DFT results

Q: What does DFT-r2SCAN give for Ge15RuTe8Se8 (P1)?
A: The shear modulus G is 21 GPa and the E is 52 GPa.

Task: estimate the DD-RSH-CAM with spin-orbit coupling result for the magnesium mercury sulfide Mg<sub>4</sub>HgS<sub>5</sub> (No. 160).
Answer: calculated band gap E<sub>g</sub> 3.1 eV

Q: What does DFT-r2SCAN give for the bismuth osmium tantalum oxide Bi<sub>3</sub>OsTa<sub>12</sub>O<sub>36</sub> (No. 8) (remark: the magnetic order is undecided)?
A: The largest site-resolved magnetic moment is 3.10 μ_B, the saturation magnetization is 0.09 T and the energy gain of the FM state over the most stable alternative spin configuration is -1 meV per magnetic atom.

Task: estimate the r²SCAN+rVV10 result for Y<sub>2</sub>Cd intermetallic (No. 139).
Answer: formation energy -0.3 eV atom⁻¹

Q: What does RPBE give for the (102) face of As4 Cd1 Ge1 In2 (No. 121)?
A: The RPBE ΔE<sub>ads</sub>(*H) is 0.11 eV, the RPBE E<sub>ad</sub>(OH) is 0.20 eV and the RPBE adsorption energy of H relative to that of OH is -0.09 eV.

Q: What does DFT-r2SCAN give for a (130) slab of TbPt2CuGa2 (Cmmm)?
A: The γ<sub>surf</sub> is 1.4 J m⁻².

Task: estimate the DFT-r2SCAN result for LiTi<sub>3</sub>Rh<sub>4</sub> intermetallic (No. 166).
Answer: shear modulus G 45 GPa and E 124 GPa

Q: What does DFT-r2SCAN give for Ag2GaAlO4 (P-3m1)?
A: The ρ is 6.80 g/cm^3, the E<sub>hull</sub> (compound itself excluded from the hull) is 8 meV per atom and the cohesive energy is 4.74 eV atom⁻¹.

Q: What does DFT-r2SCAN give for a helium interstitial in Co<sub>8</sub>Ni<sub>3</sub> intermetallic (No. 12)?
A: The binding energy E<sub>b</sub> of one inserted He atom is -4.71 eV, the relaxation volume of one He interstitial is 8.1 Å³ and the difference in total cell magnetic moment (with minus without one interstitial He atom) is 0.13 μ_B.

Q: What does DD-r²SCANH with spin-orbit coupling give for the indium gallium aluminum oxide InGa<sub>2</sub>AlO<sub>6</sub> (No. 15)?
A: The E<sub>g</sub>^dir − E<sub>g</sub> (DD-r2SCANH) is 0.04 eV.

Task: estimate the r²SCAN+U+rVV10 result for Ge1 Mn1 O4 Zn1 (No. 62).
Answer: formation energy -1.9 eV atom⁻¹

Task: estimate the DFT-r2SCAN result for the (110) face of Ge15 Hf1 O48 Sr16 (No. 225) (remark: may be polar).
Answer: γ<sub>surf</sub> 1.6 J m⁻²

Task: estimate the r²SCAN+rVV10 result for the copper silicide Cu<sub>8</sub>Si (No. 63).
Answer: bulk modulus B<sub>0</sub> 173 GPa

Task: estimate the DFT-r2SCAN result for the thulium iridium oxide TmIrO<sub>4</sub> (No. 13).
Answer: ρ 9.69 g/cm^3, E<sub>hull</sub> (compound itself excluded from the hull) 82 meV per atom and D(E<sub>F</sub>) 0.20 per eV per atom

Q: What does HSEsol give for the magnesium mercury cadmium telluride Mg<sub>7</sub>HgCd<sub>24</sub>Te<sub>32</sub> (No. 42)?
A: The ρ is 5.49 g/cm^3 and the E<sub>hull</sub> (compound itself excluded from the hull) is 2 meV per atom.

Task: estimate the DFT-r2SCAN result for a hydrogen interstitial in Co<sub>7</sub>Ni<sub>3</sub> intermetallic (No. 38).
Answer: binding energy E<sub>b</sub> of one inserted H atom -0.27 eV and relaxation volume of one H interstitial 2.0 Å³

Task: estimate the the study of a defect (r²SCAN, against HSE06's band edges) result for an aluminum interstitial in Br1 Ce1 N1 (No. 129).
Answer: E<sub>form</sub> (mid-gap Fermi level, growth conditions favoring the defect) 1.95 eV and midgap interstitial formation energy E<sub>form</sub> relative to the elemental phase -0.36 eV

Task: estimate the DFT-r2SCAN result for the (21-31) face of Ca<sub>3</sub>Cu<sub>8</sub>Sn<sub>4</sub> intermetallic (No. 186).
Answer: γ<sub>surf</sub> 1.1 J m⁻²

Q: What does DFT-r2SCAN give for NiCu<sub>8</sub> intermetallic (No. 139)?
A: The cell volume per atom is 11 Å^3/atom.

Task: estimate the DFT-r2SCAN result for SrLaAl intermetallic (No. 194).
Answer: shear modulus G 26 GPa and E 62 GPa

Q: What does DFT-r2SCAN give for alpha2-Ti<sub>3</sub>Ga?
A: The largest site-resolved magnetic moment is 0.26 μ_B, the saturation magnetization is 0.00 T and the absolute value of the spin polarization at E<sub>F</sub> is 0.00 %.

Q: What does DFT-r2SCAN give for Y2CoNi5 (R3m)?
A: The cell volume per atom is 14 Å^3/atom.

Q: What does HSEsol give for the magnesium cadmium zinc telluride Mg<sub>24</sub>CdZn<sub>7</sub>Te<sub>32</sub> (No. 215)?
A: The calculated E<sub>g</sub> (with SOC) is 2.42 eV, the ρ is 4.24 g/cm^3 and the E<sub>hull</sub> (compound itself excluded from the hull) is 13 meV per atom.

Task: estimate the DFT-r2SCAN result for the (110) face of B2 MgRh.
Answer: γ<sub>surf</sub> 1.7 J m⁻²